DFT results

hexagonal close-packed Pb; PBE (remark: without LO-TO splitting); highest optical phonon frequency at Γ 62 cm^-1
TaW3 intermetallic (Cmmm, #65); PET-OMAD-S (machine-learned potential) (remark: without LO-TO splitting); highest optical phonon frequency at Γ 204 cm^-1
Zn4SSe2Te (P3m1, #156); PBE (remark: without LO-TO splitting); highest optical phonon frequency at Γ 300 cm^-1
titanium platinum sulfide (TiPtS4) (P2/m, #10), at 1.5 GPa; PBE+D3(BJ) (remark: without LO-TO splitting); highest optical phonon frequency at Γ 345 cm^-1